* KNiMoF₆ (space group F-43m): DFT-r2SCAN magnetization M 0.56 Bohr magnetons per atom